{"compound": "Sc2Se3 (scandium sesquiselenide)", "space_group": "Fddd", "system": "hafnium atom occupying a scandium lattice site, site 16g at 0.12 0.12 0.04", "method": "HSE06 hybrid DFT", "remark": "further charges may be stable", "(+1/0) thermodynamic transition level above the valence band edge [eV]": 1.44, "(+1/0) thermodynamic transition level below the conduction band edge [eV]": 0.02}
{"compound": "La3AgSiS7", "space_group": "P63", "system": "phosphorus atom occupying a silicon lattice site, in the growth that favours it most", "method": "r²SCAN with HSE06 band edges", "remark": "further charges may be stable", "formation energy (EF = Eg/2) [eV]": -0.06}
{"compound": "rock-salt CaO", "space_group": "Fm-3m", "system": "Li on Ca's site", "method": "r²SCAN with HSE06 band edges", "remark": "further charges may be stable", "(0/-1) thermodynamic transition level above the valence band edge [eV]": 0.89, "(0/-1) thermodynamic transition level below the conduction band edge [eV]": 4.42}
{"compound": "Fe5CoAl6", "space_group": "P2/m", "system": "(011) face, Fe-terminated, with Al and Fe beneath", "method": "r2SCAN meta-GGA", "work function [eV]": 4.02}
{"compound": "MgHf2O5", "space_group": "Cmcm", "system": "missing oxygen atom, site 8f at 0 0.05 0.11", "method": "HSE06 hybrid DFT", "remark": "further charges may be stable", "(+2/+1) thermodynamic transition level above the valence band edge [eV]": 3.71, "(+2/+1) thermodynamic transition level below the conduction band edge [eV]": 2.74, "(+1/0) thermodynamic transition level above the valence band edge [eV]": 4.35, "(+1/0) thermodynamic transition level below the conduction band edge [eV]": 2.10, "(0/-1) thermodynamic transition level above the valence band edge [eV]": 5.94, "(0/-1) thermodynamic transition level below the conduction band edge [eV]": 0.51}
{"compound": "dehydroxylated pyrophyllite (Al2Si4O11)", "space_group": "P-1", "system": "Al and Si on each other's sites, charge: 0", "method": "r²SCAN+rVV10", "site-exchange energy for two neighboring atoms [eV]": 0.64}
{"compound": "monoclinic HfO2", "space_group": "P21/c", "system": "S on O's site next to interstitial Li", "method": "HSE06 hybrid DFT", "remark": "S_O–Li_i(+7) may not be converged; the host may rearrange around S_O–Li_i(+7); a level of S_O–Li_i may be missing", "metastable (+7/+6) thermodynamic transition level above the valence band edge [eV]": 1.16, "metastable (+7/+6) thermodynamic transition level below the conduction band edge [eV]": 4.53}
{"compound": "NaNd3GeS7", "space_group": "P63", "system": "(10-10) face, terminated by half a plane of Na, with S beneath, from the bulk band edges", "method": "r2SCAN meta-GGA", "remark": "4f levels left out", "CBM depth below vacuum [eV]": 1.90}
{"compound": "Cu4Zr7S16", "space_group": "R3m", "system": "Cu on Zr's site, site 9b at 0.17 0.83 0.89", "method": "r²SCAN with HSE06 band edges", "remark": "further charges may be stable", "no. of unpaired electrons for defect charge -1": 2, "no. of unpaired electrons for defect charge -2": 1}
{"compound": "ZnBeO2", "space_group": "I-42d", "system": "(102) face, O-terminated, with Zn2Be2O2 beneath", "method": "r2SCAN meta-GGA", "direction-averaged surface stress (tensile positive) [N/m]": -0.6}
{"compound": "brookite TiO2", "space_group": "Pbca", "system": "F on O's site, site 8c at 0.18 0.51 0.35, in the growth that favours it most", "method": "r²SCAN with HSE06 band edges", "remark": "further charges may be stable", "formation energy (EF = Eg/2) [eV]": -1.47}
{"compound": "6H-A phase of Ba3NiSb2O9", "method": "r²SCAN+U", "nearest-neighbour Sb–O distance [Å]": 1.93, "nearest-neighbour Ni–O distance [Å]": 2.10, "nearest-neighbour Ba–O distance [Å]": 2.93}
{"compound": "Sr6Mg23", "space_group": "Fm-3m", "system": "(110) face, terminated by half a plane of Mg, with 2 Sr beneath", "method": "r2SCAN meta-GGA", "work function [eV]": 3.17}
{"compound": "pentahydroborite (CaB2O(OH)6·2H2O)", "system": "neutral missing calcium atom, Ca-rich", "method": "r²SCAN+rVV10", "E_form [eV]": 10.78}
{"compound": "Ga2AlN3", "space_group": "Imm2", "system": "missing nitrogen atom, site 4d at 0 0.16 0.76", "method": "r²SCAN with HSE06 band edges", "PL band width W(300 K) for hole capture by the 0 state [eV]": 0.51}
{"compound": "BaV8O21", "space_group": "P-1", "system": "vanadium interstitial", "method": "r²SCAN with HSE06 band edges", "remark": "further charges may be stable", "PL band width W(300 K) for hole capture by the +4 state [eV]": 0.65}
{"compound": "NdMgPt", "space_group": "P-62m", "system": "(10-10) face, Nd-terminated, with Pt beneath", "method": "r2SCAN meta-GGA", "direction-averaged surface stress (tensile positive) [N/m]": 0.3}
{"compound": "orthorhombic distrontium germanide", "space_group": "Pnma", "system": "neutral missing germanium atom, Ge-rich", "method": "r2SCAN meta-GGA", "E_form [eV]": 2.94}
{"compound": "sapphire (aluminum(III) oxide)", "system": "phosphorus atom occupying an aluminum lattice site", "method": "r²SCAN with HSE06 band edges", "remark": "further charges may be stable", "no. of unpaired electrons for defect charge +2": 0.00, "no. of unpaired electrons for defect charge 0": 0.00, "no. of unpaired electrons for defect charge -1": 1, "no. of unpaired electrons for defect charge -2": 0.00, "no. of unpaired electrons for defect charge -4": 0.00}
{"compound": "ZnBe3Se4", "space_group": "P-43m", "system": "(110) face, ZnBeSe2-terminated, with Se beneath, from the bulk band edges", "method": "HSE06 hybrid DFT", "ionization potential [eV]": 6.29}
{"compound": "ordered MgSn0.5Ge0.5P2", "space_group": "I-4", "system": "(110) face, MgGeP2-terminated, with P beneath, from the bulk band edges", "method": "HSE06 hybrid DFT", "CBM depth below vacuum [eV]": 3.64}
{"compound": "Hf6PtAl2", "space_group": "P-62m", "system": "(10-10) face, Hf2Pt-terminated, with Hf beneath", "method": "r2SCAN meta-GGA", "work function [eV]": 4.29}
{"compound": "rutile tin(IV) oxide", "system": "(101) face, O-terminated, with Sn beneath, from the bulk band edges", "method": "r2SCAN meta-GGA", "CBM depth below vacuum [eV]": 5.99, "experiment": "SnO2 (P42/mnm): electron affinity = 4.5 eV"}
{"compound": "BiBrCl2", "space_group": "Cm", "method": "r²SCAN+rVV10", "E_exf [meV/Å^2]": 9.8, "exfoliation energy E_exf [meV per atom]": 52, "exfoliation energy for a more favorable stacking order [meV/Å^2]": 10.0}